| Formula | System | Functional | Remark | Result |
|---|---|---|---|---|
| bare silicon (001) surface with a 2×1 reconstruction | band of the antisymmetric deformation of SiH3 bonded to C (mixed with the umbrella of SiH3 bonded to C; 2 modes per cell) at the reacting site after the step SiH4(g) → SiH3* + H* (at the two atoms of one dimer (bare Si and bare C)), 2.4 nm² cell | r²SCAN+rVV10 | not checked against measurements; this method's intensities are noisy on Si and Ge, and weak ones by twofold or more; the structure has an imaginary mode, so may not be a minimum; the product may have lower forms | absolute IR intensity A per cell (E-field perpendicular to the surface) 38 km/mol |
| hydroxylated (-111) face of monoclinic-phase HfO2 with singly coordinated OH at 2.3 nm⁻² and bridging OH at 2.3 nm⁻² | band of the skeletal bend at Hf bonded to seven O (mixed with the Mo-C stretch of C bonded to Mo and O; one mode per cell) at the reacting site after the step Mo(CO)6 → Mo(CO)5* + CO, 1.3 nm² cell | GGA-PBEsol | not checked against measurements; the product may have lower forms; rough, from few k-points | IR intensity per cell summed over both in-plane directions 83 km/mol |
| H-passivated Ge(100)-2×1 surface made up of H–Ge–Ge–H dimers | band of the antisymmetric deformation of CH3 bonded to Si (6 modes per cell) at the reacting site after the step Ge-H* + SiMe3(NMe2) → Ge-SiMe3* + HNMe2, 1.3 nm² cell | rev-vdW-DF2 | not checked against measurements; the product may have lower forms | absolute IR intensity A per cell (E-field perpendicular to the surface) 6.3 km/mol |
| low-cristobalite SiO2(101) (NH2 coverage: 4.9 nm⁻²) | band of the antisymmetric N-H stretch of NH2 bonded to Hf and Si (one mode per cell) at the reacting site after the step N-H* + HfCl4 → N-HfCl3* + HCl, 1.6 nm² cell | HSE06-D3(BJ) | not checked against measurements; one of several forms of this termination; the product may have lower forms | absolute IR intensity A per cell (E-field perpendicular to the surface) 11 km/mol |